According to DFT-LDA, the (11-20) surface of PdZnF6 in R-3 (12.5 Å film) has a theoretical band gap Eg of 0.62 eV.

At the HSE12s level, Ir2TaScCa in I-4m2, No. 119 shows a theoretical band gap Eg of 0.00 eV.

At the r2SCAN meta-GGA level, the Rh4Cr3Mo(100) surface in I4/mmm, No. 139 (slab thickness = 7.5 Å) (remark: not the ground state; doubtful) shows a theoretical band gap Eg of 0.00 eV.

At the DFT (PBEsol) level, the AuPt2(100) surface in I4/mmm, No. 139 (slab thickness = 4.2 Å) shows a theoretical band gap Eg of 0.00 eV.

According to GW (G₀W₀@r2SCAN), Rb2GeClIBr2 in Immm has a theoretical band gap Eg of 1.80 eV.

According to HSE06 hybrid DFT, Ta3TiC2Sn2 in P3m1, No. 156 has a theoretical band gap Eg of 0.00 eV.

According to HSE06 hybrid DFT, the MoWGe2(11-20) surface in P-6m2, No. 187 (slab thickness = 9.5 Å) has a theoretical band gap Eg of 0.00 eV.

According to r2SCAN meta-GGA, K4Ag2SbBi in Amm2, No. 38 has a theoretical band gap Eg of 1.40 eV.

At the r2SCAN+SOC level, the Zn2AuPt3(110) surface in P4/mmm, No. 123 (slab thickness = 10.1 Å) shows a theoretical band gap Eg of 0.00 eV.

According to PBE0, NbTaScYO8 in P2, No. 3 (remark: doubtful: the k-points may have missed a band edge, or a crossing of bands) has a theoretical band gap Eg of 6.00 eV.

According to HSE06 hybrid DFT, the GaPd2Sc2(001) surface in Immm, No. 71 (slab thickness = 11.5 Å) has a theoretical band gap Eg of 0.00 eV.

According to HISS, a freestanding sheet of AgHS in Aem2, No. 39 (N = 4 layers) has a theoretical band gap Eg of 2.95 eV.

At the r2SCAN meta-GGA level, the (10-11) surface of MgCu6Zn6 in P6/mmm (3.8 Å film) shows a theoretical band gap Eg of 0.00 eV.

At the HSE06 hybrid DFT level, the (110) surface of Fe5CoNi4 in P4/mmm (7.0 Å film) shows a theoretical band gap Eg of 0.00 eV.

According to HISS, the (010) surface of HgZn2SSe2 in Imm2 (8.1 Å film) has a theoretical band gap Eg of 2.25 eV.

According to r2SCAN meta-GGA, Zr6ZnBiSb in P-6 has a theoretical band gap Eg of 0.00 eV.

At the MS1 level, Cs4TeHI in I4mm, No. 107 shows a theoretical band gap Eg of 2.82 eV.

According to PBEsol+DMFT, the (111) surface of Ta2Co6B in Fm-3m (8.5 Å film) has a theoretical band gap Eg of 0.00 eV.

At the DFT (PBEsol) level, CuCd3Ca4O8 in I4/mmm, No. 139 shows a theoretical band gap Eg of 0.00 eV.

According to HSE06 hybrid DFT, a thin (100)-oriented layer of TaSiP (approximately 8 Å thick, indexed in the ordered unit cell, with W on the outermost Ta sites) has a theoretical band gap Eg of 0.00 eV.

According to TM, the (10-10) surface of Sr5Mg in P-62m (12.1 Å film) has a theoretical band gap Eg of 0.00 eV.

At the r2SCAN+SOC level, the NiRh(100) surface in I4_1/amd, No. 141 (slab thickness = 3.6 Å) shows a theoretical band gap Eg of 0.00 eV.

At the r2SCAN+rVV10 level, Sc3RuCoAl3Ga in P-6 shows a theoretical band gap Eg of 0.00 eV.

At the PBEsol+U level, Co2CuSrF8 in Cmmm, No. 65 shows a theoretical band gap Eg of 0.58 eV.